Computed values

[DFT (LDA)] MnFeNb2 (space group Fm-3m): density of electronic states g(E) within roughly 0.2 eV on either side of the Fermi level = 0.908 states/eV per atom, average electron speed at the Fermi level = 3.114 10⁵ m/s, DOS spin polarization near EF = 45.78 %, highest spin magnetic moment among all atomic sites = 0.698 μ_B
[r2SCAN+SOC] Al2ZnNiIr2Ta3 (space group Amm2): density of electronic states g(E) within roughly 0.2 eV on either side of the Fermi level = 0.292 states/eV per atom
[DFT-r2SCAN] SnGe6Si (space group R3m): density of electronic states g(E) within roughly 0.2 eV on either side of the Fermi level = 0.015 states/eV per atom
[DFT-PBEsol] InSn2Au (space group P4/mmm): density of electronic states g(E) within roughly 0.2 eV on either side of the Fermi level = 0.393 states/eV per atom, Voigt–Reuss–Hill shear modulus = 7.26 GPa, Hill Young's modulus EH = 21.05 GPa, elastic tensor component C11 = 74.49 GPa, elastic tensor component C12 = 66.72 GPa, elastic tensor component C13 = 66.29 GPa
[DFT-HSE06] Hg4PbS3Se2 (space group C2/m): density of electronic states g(E) within roughly 0.2 eV on either side of the Fermi level = 0.053 states/eV per atom
[MS-PBEl] AgBPbO4 (space group I-4), constrained to the AgBGeO4 lattice: density of electronic states g(E) within roughly 0.2 eV on either side of the Fermi level = 0.241 states/eV per atom
[DFT-HSE06] Mo2RuAl (space group Immm): density of electronic states g(E) within roughly 0.2 eV on either side of the Fermi level = 0.379 states/eV per atom, average electron speed at the Fermi level = 5.740 10⁵ m/s
[DFT (LDA)] V2NSb (space group P63/mmc), constrained to the V2NAs lattice: density of electronic states g(E) within roughly 0.2 eV on either side of the Fermi level = 0.945 states/eV per atom
[SCAN+rVV10] WNbVC3 (space group I4mm), +1.5% [100] uniaxial strain, lateral dimensions fixed: density of electronic states g(E) within roughly 0.2 eV on either side of the Fermi level = 0.459 states/eV per atom
[MN12-L] CuNi2Ru (space group P-6m2), +1% biaxial strain parallel to (11-20), zero out-of-plane strain: density of electronic states g(E) within roughly 0.2 eV on either side of the Fermi level = 0.906 states/eV per atom, average electron speed at the Fermi level = 3.771 10⁵ m/s
[DFT-r2SCAN] Au3Sr (space group R-3m), constrained to the SrZn3 lattice: density of electronic states g(E) within roughly 0.2 eV on either side of the Fermi level = 0.223 states/eV per atom, average electron speed at the Fermi level = 8.151 10⁵ m/s, unscreened plasma energy averaged over polarisation directions = 4.433 eV, ab-plane unscreened plasma frequency = 5.067 eV, c-axis unscreened plasma energy = 2.754 eV, ρ0λ averaged over transport directions = 23.16 10⁻¹⁶ Ω m²
[r2SCAN+SOC] IrRuCaAs2 (space group I-4m2): density of electronic states g(E) within roughly 0.2 eV on either side of the Fermi level = 0.357 states/eV per atom